DFT results

wurtzite mercury selenide (space group #186)
functional: MS2
ΔH$_f$: -0.20 eV per atom
expt.: HgSe (sphalerite, F-43m): formation enthalpy -58.6 kJ/mol